DFT results

With DFT (PBEsol), we obtain for Y2IrNiAl (Imm2, No. 44) a computed band gap E_g of 0.00 eV.
With hybrid DFT (HSE06), we obtain for Sr2LuNbO6 double perovskite a mean atomic volume of 13.7 Å³ per atom.
With hybrid DFT (HSE06), we obtain for ZnCoTe2O6 (P21/c) a transverse sound velocity v_t of the polycrystalline aggregate of 2.744 km s⁻¹ and a Debye temperature (elastic) of 394.6 K.
With r2SCAN+SOC, we obtain for a neutral Ir-on-Si antisite defect (next to 1 Ir, 7 Ru and 6 Si) in Ru7IrSi8 (Fmmm, No. 69) (32-atom cell, from the pure elements) (remark: doubtful: it includes the strain energy of another functional's geometry) a defect formation enthalpy ΔH_f of 2.66 eV.
Calculations on a neutral La vacancy in La2Co2Si (R-3m) (35-atom cell) with r2SCAN+SOC yield a DOS near E_F (about ±0.4 eV) of 0.984 states/eV per atom.
With GAM, we obtain for RuRh2Co2Al5 (010) (Cm, No. 8) (4.1 Å film) a magnetic moment per atom of 0.27 μB/atom.
Calculations on a neutral Pd vacancy defect (site 1 of 5) in Pd14InSb (P4/mmm, No. 123) (32-atom cell) with DFT (r2SCAN) yield an average outward displacement of the defect's nearest neighbors of -0.040 Å and a maximum atomic displacement in the host lattice of 0.069 Å.
Calculations on a neutral N vacancy defect (site 1 of 2) in ordered Hf3.5Ti0.5C3N (Cm, No. 8) (32-atom cell, from the pure elements) with DFT (PBEsol) yield a defect formation enthalpy ΔH_f of 3.53 eV.
Calculations on Bi replacing Sn in Sn2ZrF8 (C2/m, No. 12) (1 in 6) with r2SCAN+rVV10 (remark: doubtful: it includes the strain energy of another functional's geometry) yield a substitution energy of 1.56 eV.
With DFT (PBEsol), we obtain for a neutral V-on-P antisite in a sheet of VPO5 (28-atom cell, from the pure elements) a defect formation enthalpy ΔH_f of 0.07 eV.
Measurements on C (P63/mmc) find a = 2.46, c = 6.74 Å (graphite). Calculations on graphite (C) (P6_3/mmc, No. 194) with r2SCAN+rVV10 (remark: doubtful: the k-mesh, or the interpolation on it, may be too coarse) yield a lattice parameter c of 6.627 Å.
Calculations on Ru5Si3 (Pbam, No. 55) with hybrid DFT (HSE06) yield a DOS near E_F (about ±0.4 eV) of 0.440 states/eV per atom.
Calculations on HfTiCu (101) (P4/mmm, No. 123) (11.7 Å film) with hybrid DFT (HSE06) yield a work function φ of 3.18 eV.
With DFT (LDA), we obtain for Zr2NiGe2 (001) (C2/m, No. 12) (8.5 Å film) a DOS near E_F (about ±0.2 eV) of 0.999 states/eV per atom.
With DFT (PBEsol), we obtain for a (10-10) thin film of CrGe (about 12 Å thick, with Ga for the outermost Ge) an average nearest-neighbor distance of 2.402 Å, a distance between the outermost atomic planes of 9.786 Å and a shortest interatomic distance between a substituted site and the remainder of the film of 2.479 Å.
With DFT (PBEsol), we obtain for Ba2Pd6SiAs (R-3m) a C33 of 137.3 GPa, a C44 of 21.96 GPa, a ν_VRH of 0.375, a polycrystalline longitudinal elastic wave velocity v_l of 4.101 km s⁻¹, a transverse sound velocity v_t of the polycrystalline aggregate of 1.834 km s⁻¹ and a Debye temperature (elastic) of 224.2 K.
With r2SCAN+D3(BJ)+SOC, we obtain for Ca2Hf2Ge2O9Cl (P1, No. 1) (far pair) a computed largest energy gap near the Fermi level of 2.470 eV and a computed energy of the lowest unoccupied state relative to the highest occupied state of 2.470 eV.
With DFT (r2SCAN), we obtain for a neutral interstitial H atom in Y6SnP2S3 (P-1, No. 2) (36-atom cell) a maximum atomic displacement in the host lattice of 0.070 Å.
Calculations on a neutral Ga-on-Mn antisite defect in MnFeGa2 (P4/mmm, No. 123) (32-atom cell, from the pure elements) with DFT (r2SCAN) yield a defect formation enthalpy ΔH_f of 1.26 eV.
Calculations on a neutral interstitial H atom in SrW4O12 (Im-3m, No. 229) (34-atom cell, from the pure elements) with optB88-vdW (remark: doubtful: it includes the strain energy of another functional's geometry) yield a defect formation enthalpy ΔH_f of 3.08 eV.
Calculations on Fe2GeO5 (Cmcm, No. 63) with hybrid DFT (HSE06) yield a magnetic moment per atom of 1.25 μB/atom.
As measured, undoped SiO2 (amorphous, fused silica) has a band gap of 9.0 eV (298 K). Calculations on Ir substituting for Si (site 2 of 2) in SiO2 (C2/c) (1 in 18) with DD-RSH-CAM yield a computed largest energy gap near the Fermi level of 5.807 eV, a computed energy of the lowest unoccupied state relative to the highest occupied state of 5.807 eV, a total spin moment per cell of 1 Bohr magnetons and a maximum spin magnetic moment on a single atom of 0.475 Bohr magnetons.
Calculations on MoCo3Si5 (11-20) (P3m1, No. 156) (5.7 Å film) with DFT (r2SCAN) yield a work function φ of 4.80 eV.
With OFR2, we obtain for NbCrMo (Imma, No. 74) a DOS near E_F (about ±0.4 eV) of 1.102 states/eV per atom and a NbCr2–NbMo2 mixing energy (Fd-3m endmembers as reference) of 30.97 meV atom⁻¹.